Calculated properties

At the r2SCAN+rVV10//rev-vdW-DF2 level, the reaction Al(C2H5)3Cl* + TiCpCl2* → Ti(C2H5)CpCl2* + Al(C2H5)2Cl* on Al-terminated γ-TiAl(110) (remark: this method puts whole depositions too far uphill; the energy of spin polarization is rev-vdW-DF2's; the slab's lower magnetic state isn't used) shows a reaction energy (each species adsorbed separately) of 0.02 eV. According to rev-vdW-DF2 with HSE06 band edges, a Ga-on-Zr substitution (Ga_Zr) in ordered Hf0.5Zr0.5O2 (P2_1) (atomically ordered alloy, each species in equilibrium with its pure elemental phase) (remark: not checked against measurements) has a formation energy with Fermi level in mid gap of 5.79 eV and a most stable charge with Fermi level in mid gap of -1 e. At the ωB97M-V/SMD//B3LYP-D4 level, the third transition state in the aqueous cleavage of the Si-N bond of Si(NH2)3-NHSiH3 (a cluster model of silicon nitride) by H2SO4 (3 further explicit waters, etchant at 1 mol/L, its parts already together, associative path; at this point: H transfer) shows a Si-N Wiberg bond order (bond to the leaving group) of 0.79, an intrinsic atomic orbital charge on the central Si of 1.75 e and an intrinsic atomic orbital charge on the leaving N of -1.18 e. According to PBEsol ΔSCF on r2SCAN+rVV10 geometries, a C atom (in C2H4O; bonded to H, O and C, and to N of the surface) of reacted MeCHO (inserted into a surface Si-N bond) on amorphous Si3N4 with 4.3 NH2 and 4.3 NH per nm² (coverage 0.86 per nm²) (remark: its lab check passed, but had no case like this; one small patch, and a learned potential made the glass; the surface is metastable, as it has a lower form; other products may be lower) has a core-level C 1s binding energy (from the vacuum level of the adsorbate-free surface, calibrated to one measured line) of 291.06 eV. According to PBE0-D3(BJ)//ωB97X-D3(BJ), dissociative electron attachment to gas-phase H2S yielding SH⁻ + H (remark: not checked against measurements) has a thermochemical threshold energy at 0 K of 1.56 eV. At the r2SCAN+rVV10 level, wurtzite CdS, 180° domain wall, (21-30) wall plane (kinked IDB*, kink spacing 2½ cells, migrating by kink motion, +3% biaxial strain perpendicular to the polar axis) (remark: not checked against measurements; small changes of the gap are unreliable) shows a theoretical band gap (of a single domain, on the supercell's k-mesh) of 1.51 eV, a theoretical band gap (with the walls, on the supercell's k-mesh) of 1.51 eV, a valence band edge relative to a single domain's of 0.01 eV and a conduction band edge relative to a single domain's of 0.01 eV. According to r2SCAN meta-GGA, a vacancy of O next to a vacancy of O in theta-Al2O3 (C2/m) (in its lowest form at each charge) (remark: not checked against measurements) has a relaxation volume (charge +2, Fermi level at the valence band top) of 1.6 Å³, a relaxation volume (charge +2, Fermi level at the conduction band bottom) of 16.0 Å³, a slope of the formation energy with tensile biaxial strain in the (001) plane (charge +2, Fermi level at the valence band top) of 33 meV/% and a slope of the formation energy with tensile strain under uniaxial stress along [100] (charge +2, Fermi level at the valence band top) of -6 meV/%. According to r2SCAN meta-GGA, a N-on-C substitution neighboring a F-on-C substitution (N_C–F_C) in 4H-SiC (P6_3mc) (most stable geometry for each charge state) (remark: the pair may not be bound; not checked against measurements) has a transition level above valence band (+2/0) of 1.81 eV, a pressure coefficient of the transition level's height above the valence band (+2/0) of 11 meV/GPa and a pressure coefficient of the transition level's depth below the conduction band (+2/0) of -9 meV/GPa. According to harmonic transition-state theory on r2SCAN+rVV10//rev-vdW-DF2, the reaction Mo((CH3)3CN)2(N(CH3)2)(NH2)* + H* → Mo((CH3)3CN)2(NH2)* + HN(CH3)2* on Mo/N-terminated β-Mo2N(001) (remark: the same calculation in rev-vdW-DF2 missed its lab check on barriers; the program warned about an electronic state; the saddle is only one stage's, and another may be higher; DFT didn't follow the whole path) has a log10 of the forward rate constant in s⁻¹ (200 °C, per site at unit coverages) of -6.4, a log10 of the forward rate constant in s⁻¹ (300 °C, per site at unit coverages) of -3.0, a log10 of the forward rate constant in s⁻¹ (400 °C, per site at unit coverages) of -0.6 and a log10 of the backward rate constant in s⁻¹ (300 °C, per site at unit coverages) of 4.4. According to HSE06 (partly with r2SCAN force constants) + T-matrix and Boltzmann transport, a Zn-on-Ga substitution (Zn_Ga) in alpha-Ga2O3 (defects of charge -1, no scattering by free electrons or holes, mean over crystal directions) (remark: the same calculation in r2SCAN missed its lab check on dopants that give free carriers; the defect's scattering is probably a little low) has a threshold defect concentration (lowering the lattice thermal conductivity at 300 K by 10%) of 5.3e+20 cm⁻³. At the PBEsol ΔSCF on r2SCAN+rVV10 geometries level, a Xe atom (no bond to the surface) of reacted XeF2 (split into Xe (with no bond to the surface), F (on Ru) and HF (with H from the slab, with no bond to the surface)) on Ru(0001) surface with a monolayer of hydrogen adsorbed at fcc hollow sites (at a coverage of 0.99/nm²) (remark: its lab check passed, but had no case like this; other products may be lower) shows a core-level Xe 3d5/2 binding energy (from the Fermi level, calibrated to one measured line) of 669.65 eV. At the r2SCAN on r2SCAN+rVV10 geometries level, a surface Co atom (bonded to 7 Si, and to Cl of the adsorbate; 0.5 Å below the adsorbate-free surface's top heavy atom) beside reacted WCl5 (split into Cl2W (on Co and Si), 2 × Cl (on Si) and Cl (on Co and Si)) on bare CoSi2(111), ending in a Si-Co-Si trilayer (coverage 0.91 per nm²) (remark: other products may be lower) shows a Bader charge of Co (ground state) of -0.84 e and a Bader charge of Co (with the core hole, counting its charge) of -0.57 e. According to r2SCAN meta-GGA, a La-on-Zn substitution (La_Zn) in GaInZnO4 (R3m) (ordered cell, defect charge +1) has a distance from La to O (the nearest O) of 2.21 Å, a stretching force constant between La and O (the nearest O) of 8.9 eV/Å², a distance from La to O (the 2nd to 4th nearest O) of 2.27 Å, a stretching force constant between La and O (the 2nd to 4th nearest O) of 7.7 eV/Å², a distance from La to O (the 5th nearest O) of 2.55 Å and a stretching force constant between La and O (the 5th nearest O) of 2.0 eV/Å². According to PBE0-D3(BJ)//ωB97X-D3(BJ), the gas-phase dissociative ionization e⁻ + Mo(NtBu)(OH) → Mo(OH)⁺ + NtBu + 2 e⁻ (remark: not checked against measurements) has a thermochemical threshold energy at 0 K of 12.28 eV. According to ωB97M-V//ωB97X-D3(BJ), the gas-phase reaction SiCl3(CH2CH2CH3) + SiH(OSiH3)3 → SiHCl2(CH2CH2CH3) + SiCl(OSiH3)3 (second reactant: a molecular model of a hydride; surface modeled: silica) (remark: not checked against measurements) has an activation enthalpy at 298 K (from separated reactants, singlet path) of 164.8 kJ/mol. According to optB88-vdW//r2SCAN+rVV10, MoCl5 adsorbed on a full inhibitor layer of CF3COOH (bound by CF3COOH + OH* → C2O2F3* + H2O; 3.4 per nm²), less one molecule per cell, on amorphous SiO2 film surface with an areal OH density of 4.1/nm² (slab cell with a surface area of 1.45 nm²) (remark: not checked against measurements; one patch of a glass that a learned potential made; the slab has a lower form) has a molecular adsorption energy (negative if bound) of -0.89 eV. At the RPBE on rescaled r2SCAN geometries level, O trapped at a vacancy of C in WC (P-6m2) (O coordinated by 6 W and 8 C, vacancy formation energy included, O from H2O releasing H2, removed C referenced to elemental C) (remark: not checked against measurements) shows a solution energy (without zero-point energy) of 1.02 eV and a solution energy (with zero-point energy from r2SCAN) of 0.81 eV. At the ωB97X-D3(BJ) level, the gas-phase reaction Mo(CO)5 + SiH3OH → MoH(OSiH3)(CO)5 (second reactant: a molecular model of a lone silanol, in its smallest model; surface modeled: silica) shows a Hirshfeld charge on the Mo in the first reactant of 0.27 e, a H-O distance (reacting bond in the second reactant) of 0.96 Å and a H-O Mayer bond order (reacting bond in the second reactant) of 0.94. According to ωB97M-V//ωB97X-D3(BJ), the gas-phase dissociative ionization e⁻ + V(NMe2)2 → V(NMe2) + NMe2⁺ + 2 e⁻ (remark: not checked against measurements; a ground state's spin is unsure; the ion is taken intact, though it has a lower isomer) has a thermochemical threshold energy at 0 K of 11.98 eV. According to scalar-relativistic r2SCAN, an isolated neutral Mg–S atom pair (lowest electronic state obtained, classical binary collision, repulsive part of the potential only, magnesium on sulfur at rest, incident energy in the lab frame) (remark: not checked against measurements) has a nuclear stopping cross section (at 176 eV) of 231 eV Å², a nuclear stopping cross section (at 527 eV) of 370 eV Å², a nuclear stopping cross section (at 1758 eV) of 572 eV Å² and a nuclear stopping cross section (at 5274 eV) of 680 eV Å². At the r2SCAN+rVV10 level, polar orthorhombic (Pca21) HfO2 with Co on 6.25% of the cation sites and compensating vacancies on 3.12% of the O sites (stress-free, one quasi-random Hf30Co2O62 cell, single domain, axis 1 the long one and 3 along the polarization as counted from fluorite) shows a clamped-ion piezoelectric constant e33 of 0.56 C/m², an internal-strain part of the piezoelectric constant e33 of -1.71 C/m² and a clamped-ion elastic constant C33 of 438 GPa. At the vdW-DF2 level, atomic Cl adsorbed on H-covered Co(0001) (1 ML H in fcc sites) (surface coverage 1.19 /nm²) shows a shortest bond from adsorbate Cl to surface Co of 2.51 Å. According to r2SCAN with semicore states, a Ga atom (bonded to 5 O at 1.88 to 2.00 Å) in amorphous phase of In-Ga-Zn-O with 3:1:1 cation stoichiometry (defect-free, melt-quenched sample 4) (remark: such values missed their lab check; a learned potential made the glass) has a quadrupole coupling C_Q of ⁷¹Ga of -11.4 MHz. According to r2SCAN meta-GGA, Os-Al divacancy in Al3Os2 (I4/mmm) (remark: not checked against measurements; uses lower magnetic states in which it wasn't relaxed) has a binding energy (positive if they attract) (Al vacancy and Os vacancy) of 0.98 eV.